DFT (PBEsol) gives Sb_4 cluster on the hydroxylated (-111) surface of monoclinic HfO2 with 2.3 nm⁻² terminal OH and 2.3 nm⁻² bridging OH (lowest-lying isomer found, unreacted with the support) (remark: the same calculation in r2SCAN+rVV10 missed its lab check) an island binding energy per atom with respect to well-separated adatoms (> 0 if bound) of 1.82 eV, an energy required to detach a single atom from the cluster onto the bare surface as an isolated adatom of 2.82 eV, a binding energy per atom relative to free atoms (positive = bound) of 2.72 eV and a splitting energy into 2-atom + 2-atom adsorbed clusters of 2.24 eV.
LAK on r2SCAN geometries predicts that an O atom (bonded to 1 In, 1 Ga and 1 Zn; 3.79 Å from the defect) at an O vacancy (charge +2; the missing O was bonded to 2 Ga and 1 Zn; nearest metals Ga at 1.9 Å, Zn at 2.1 Å, Ga at 2.6 Å, Ga at 3.4 Å and Ga at 3.4 Å) in amorphous indium gallium zinc oxide with an atomic ratio of In:Ga:Zn = 1:4:1 (remark: such values missed their lab check; a learned potential made the glass; includes a lasting rearrangement of the glass; the sign means little, as η is near 1) has a C_Q(¹⁷O) of -4.96 MHz.
DFT (PBEsol) gives diffusion of the pair of substitutional Mo and a vacancy on Ni sites along the (110) twin boundary in MnP-type NiSi (remark: not checked against measurements) a defect segregation energy, E_seg, from the NiSi bulk to the boundary (negative for attraction) of -0.89 eV.
r2SCAN+rVV10 predicts that Cu(100) with adsorbed SiF4 and no other surface species or termination layer (undissociated, 0.99 molecules/nm²) has a surface deformation energy of 0.00 eV, a molecular deformation energy on adsorption of 0.00 eV, an interaction term of the adsorption energy, with adsorbate and surface in their deformed geometries of -0.30 eV, a nonlocal vdW term of the adsorption energy of -0.19 eV, a zero-point vibrational energy difference upon adsorption of 0.00 eV and a harmonic wavenumber of the highest-frequency adsorbate mode of 1021 1/cm.
r2SCAN+rVV10 with HSE06 band edges predicts that a Ta substitutional on Cd in ordered Mg0.75Cd0.25Te (P-43m) (ordered alloy, under the most favorable growth conditions for the defect, Δμ_Ta = -0.09 eV and Δμ_Cd = -0.4 eV relative to the elemental phases) (remark: not checked against measurements) has a formation energy in the +2 charge state with the Fermi level at the valence band maximum of 0.42 eV, a formation energy in the +1 charge state with the Fermi level at the valence band maximum of 1.11 eV, a formation energy in the 0 charge state with the Fermi level at the valence band maximum of 3.33 eV, a formation energy in the -1 charge state with the Fermi level at the valence band maximum of 6.31 eV, a formation energy in the -2 charge state with the Fermi level at the valence band maximum of 9.38 eV and a defect formation energy with EF halfway between the VBM and CBM of 2.48 eV.
DFT (r2SCAN) gives a defect pair of a Si substitutional on Al and a Zn substitutional on Al in wurtzite AlN (lowest-energy structure taken separately for each charge) (remark: not checked against measurements) a relaxation volume ΔV_rel of the +1 charge state, Fermi energy at the valence band edge of -0.1 Å^3, a charge-state +1 relaxation volume, Fermi level pinned to the conduction band edge of 6.7 Å^3, a ∂E^f/∂ε_biax, (001) plane, tensile ε > 0, q = +1, EF = VBM of 47 meV/%, a dE_f/dε for uniaxial stress ∥ [100] (ε > 0 in tension, q = +1, EF = E_VBM, min. over orientations) of 11 meV/% and a max ∂E_form/∂ε for [100] uniaxial stress, tension positive, maximum taken over orientations, charge state q = +1, εF = VBM of 21 meV/%.
r2SCAN+rVV10 gives the etch step (*Si)GeCl3 + *Si-Cl → *Si-*Si + GeCl4(g), where the two that stay were already bonded before the step (GeCl4 leaving, with a neighbour's Cl; once the site has reacted with 2 HCl) on dimerized Si0.5Ge0.5(100)-(2×1) with all dimer atoms singly capped by chlorine (Ge site with initial Ge-Cl bond lengths of 2.15, 2.16 and 2.16 Å and Ge-Si of 2.45 Å, cleavage of the 2.45 Å bond, 1.22 nm² surface cell) (remark: this method missed its lab check on desorption; includes the strain of a crowded layer; may include the relief of strain in an etched pit; one random arrangement of the alloy) an energy of reaction to form the isolated products of 1.69 eV and a desorption energy of the gas-phase product of 0.34 eV.
PBEsol (partly with r2SCAN force constants) + T-matrix and Boltzmann transport gives an Au substitutional on In in GaInZnO4 (R3m) (ordered model, q = +2, n_def = 1×10²⁰ cm⁻³, without phonon-carrier scattering) (remark: the same calculation in r2SCAN missed its lab check on dopants that give free carriers; the defect's scattering is probably a little low; the change in the bonds probably reaches beyond the atoms calculated; the real, disordered material conducts heat much less well) an average phonon-defect scattering rate at 0.5 THz due to force-constant changes only of 0.037 ns⁻¹, an average phonon-defect scattering rate at 1 THz due to force-constant changes only of 0.56 ns⁻¹ and an average phonon-defect scattering rate at 1.5 THz due to force-constant changes only of 3.0 ns⁻¹.
PBE0-D3(BJ) on r2SCAN+rVV10 geometries gives the reaction Ge-Ge + HCl → Ge-Cl + H-Ge of one molecule with one Ge-Ge bond in GeSe in non-crystalline form (at one 2.52 Å bond picked as typical, with the attacked Ge bonded to 4 Ge, and the leaving Ge to 2 Se and 2 Ge at angles of 85°, 114° and 120° to the bond) (remark: the same calculation in r2SCAN+rVV10 missed its lab check on reaction energies; a learned potential made the glass; other bonds change too) an E(product) − E(empty glass) − E(free molecule) of 1.18 eV.
DFT (PBEsol) gives Nb_4 on clean α-Al2O3(0001) (lowest-lying isomer found, unreacted with the support) (remark: the same calculation in r2SCAN+rVV10 missed its lab check; the flat form isn't level) an island binding energy per atom with respect to well-separated adatoms (> 0 if bound) of 1.96 eV, an energy required to detach a single atom from the cluster onto the bare surface as an isolated adatom of 2.63 eV, a formation energy per atom relative to the bulk metal of 2.25 eV and a splitting energy into 2-atom + 2-atom adsorbed clusters of 3.87 eV.
r2SCAN+rVV10//rev-vdW-DF2 gives the conversion of Ru(acac)2(CO)2* to co-adsorbed Ru(CH3C(O)CHC(CH2)O)(acac)(CO)2* and H* on Ru(10-15) covered beforehand with 4.1 CH3 per nm² (1.69 nm² cell, acac: acetylacetonate) (remark: the same calculation in rev-vdW-DF2 missed its lab check on clean surfaces' barriers) an activation barrier relative to the adsorbed reactant of 0.69 eV.
RPBE predicts that W at the Al site in the (111)-oriented Al3Sc/TiN coincidence-lattice interface with N-terminated TiN (area per solute 0.87 nm², supercell with 1:4 surface cells, rotation angle 0°, in-plane strains in TiN of -3.4% and -3.4%) (remark: the same calculation in r2SCAN missed its lab check; an idealized interface, with no sites tried inside the TiN; a lower, rearranged form isn't counted; the conductor would break within itself first) has a Rice-Wang ΔW_sep per solute, solute retained on the cleaved Al3Sc surface (< 0 embrittling) of 0.28 eV.